Q: What does PET-OMat-S+D3(BJ) (machine-learned potential) give for an Au_Mg center in β-magnesium chloride (on 1 of 9 sublattice sites)?
A: The ΔE_sub is 5.7 eV.

Q: What does r2SCAN give for an In_Ge center (4-fold site) in C3Ge2Si7 [Cm] (on 1 of 6 sublattice sites)?
A: The ΔE_sub is 1.3 eV.

Task: estimate the MACE-MPA-0+D3(BJ) (machine-learned potential) result for a Ga_Ge center in ordered Ge0.5Si0.5O2 [I4_1md] (on 1 of 6 sublattice sites).
Answer: ΔE_sub 0.6 eV

Q: What does LDA give for an I_Se center (next to 3 Sn) in Se4SnTa [P-3m1] (on 1 of 16 sublattice sites) (remark: doubtful: it includes the strain energy of another functional's geometry)?
A: The ΔE_sub is 0.1 eV.

Q: What does PBEsol give for a Bi_Ge center (site 2 of 2) in ordered Ge2.5Si0.5N4 [I-4] (on 1 of 10 sublattice sites) (remark: doubtful: it includes the strain energy of another functional's geometry)?
A: The ΔE_sub is 4.6 eV.

Task: estimate the PBE result for a Nb_Ti center in ordered Hf0.5Ti0.5Si [R-3m] (on 1 of 8 sublattice sites) (remark: doubtful: it includes the strain energy of another functional's geometry).
Answer: ΔE_sub 0.3 eV

Q: What does PBEsol give for a N_O center in InLiO [P4/mmm] (on 1 of 8 sublattice sites)?
A: The ΔE_sub is 4.3 eV.

Task: estimate the PET-OMat-S (machine-learned potential) result for a Fe_Cu center in CoCu [P6_3/mmc] (on 1 of 18 sublattice sites).
Answer: ΔE_sub -0.1 eV

Task: estimate the r2SCAN result for a Ge_Al center in AlAs3GaIn [Pmm2] (on 1 of 4 sublattice sites) (remark: doubtful: it includes the strain energy of another functional's geometry).
Answer: ΔE_sub 1.9 eV

Q: What does PBE+D3(BJ) give for a Cl_Se center (site 3 of 4) in ordered In0.25Ga0.75Se [P3m1] (on 1 of 16 sublattice sites)?
A: The ΔE_sub is 0.5 eV.

Q: What does MACE-MPA-0 (machine-learned potential) give for a Ce_Si center in ordered Ge1.5Si1.5N4 [P-6] (on 1 of 6 sublattice sites)?
A: The ΔE_sub is 2.2 eV.

Q: What does PBE give for a Sb_Sn center in Si5Sn [P2/m] (on 1 of 4 sublattice sites)?
A: The ΔE_sub is 0.4 eV.

Q: What does PET-OMat-S (machine-learned potential) give for Sr substituting for Ba in Ba2ZrRuO6 [P4/mmm] (1 in 8)?
A: The ΔE_sub is 0.0 eV.

Q: What does PBEsol give for Sn substituting for As (site 3 of 3) in In6PAs5 [P2] (1 in 10) (remark: doubtful: it includes the strain energy of another functional's geometry)?
A: The ΔE_sub is 1.3 eV.

Task: estimate the r²SCAN+rVV10 result for a Si_Al center in lead aluminate [Ama2] (on 1 of 12 sublattice sites).
Answer: ΔE_sub 2.0 eV

Q: What does RPBE give for a Cd_Ga center in IGZO [R3m] (on 1 of 4 sublattice sites) (remark: doubtful: it includes the strain energy of another functional's geometry)?
A: The ΔE_sub is 3.5 eV.